PBEsol at r2SCAN's lattice gives a pair made of a carbon self-interstitial and vanadium at the silicon position in 4H-silicon carbide in P6_3mc (4H host, defect with charge +3 and Cs point-group symmetry) a ⟨d(C–C)⟩ over 2 C neighbors of the defect C of 1.416 Å.